| Formula | Symmetry | Theory | Result |
|---|---|---|---|
| chalcopyrite silver indium selenide | - | the relaxation of a second structure type (r2SCAN+rVV10) | calculated change of the functional's gap to the α-NaFeO2-type form -0.37 eV; change of volume to the α-NaFeO2-type form -19.7 % |
| β-K2SO4-type cesium selenate | Pnma | diffusion Monte Carlo on cohesion (with LDA's fixed nodes) | cohesive energy by diffusion Monte Carlo 3.77 eV per atom |